Simulation summary

DFT (r2SCAN) gives a (010) slab of AgInHfS$_3$ (space group Cmcm) (15.0 Å thick film) (remark: doubtful: it includes the strain energy of another functional's geometry) a γ$_{surf}$ of 0.40 J m-2. r2SCAN+SOC gives a (110) slab of Zr$_4$WZn$_3$ (space group P4/mmm) (11.8 Å thick film) (remark: doubtful: it includes the strain energy of another functional's geometry) a γ$_{surf}$ of 1.92 J m-2. DFT (PBEsol) gives a (0001) slab of rhombohedral Po (12.6 Å thick film) a γ$_{surf}$ of 0.50 J m-2. hybrid DFT (HSE06) predicts that a (10$\bar{1}$0) slab of AgGa$_3$Al (space group P6$_3$mc) (5.1 Å thick film) (remark: doubtful: it includes the strain energy of another functional's geometry) has a γ$_{surf}$ of 0.58 J m-2. hybrid DFT (HSE06) predicts that a (010) slab of Na$_5$Cl$_4$Br (space group C2/m) (4.0 Å thick film) has a γ$_{surf}$ of 0.27 J m-2. DFT (PBEsol) predicts that a (010) slab of RbTlAu$_2$I$_4$ (space group I222) (4.3 Å thick film) has a γ$_{surf}$ of 0.11 J m-2. DFT (r2SCAN) predicts that a (110) slab of Ir$_3$Se$_2$Te$_4$ (space group C2/m) (7.7 Å thick film) has a γ$_{surf}$ of 1.13 J m-2. HSE03 gives the (100) surface of InSeO3F (space group P21/m) (8.4 Å film) (remark: doubtful: it includes the strain energy of another functional's geometry) a γ$_{surf}$ of 0.41 J m-2. vdW-DF3-opt2 predicts that a (100) slab of CdO (space group I4/m) (9.0 Å thick film) (remark: doubtful: it includes the strain energy of another functional's geometry) has a γ$_{surf}$ of 0.48 J m-2. Experimentally, CdO (Fm-3m) has a mean surface energy of 0.5 J/m² (rough surface enthalpy from heat of dissolution of powder, heat of solution calorimetry). WC gives a (111) slab of K$_2$Po (space group Fm$\bar{3}$m) (9.6 Å thick film) (remark: doubtful: it includes the strain energy of another functional's geometry) a γ$_{surf}$ of 0.13 J m-2. PET-OMat-S (machine-learned potential) gives a (10$\bar{1}$0) slab of Ca$_2$Mg$_6$Y (space group P6/mmm) (7.9 Å thick film) a γ$_{surf}$ of 0.61 J m-2. EAM (force field) predicts that the (11-20) surface of PtPd2Ni4 (space group R3m) (5.3 Å film) has a γ$_{surf}$ of 2.01 J m-2.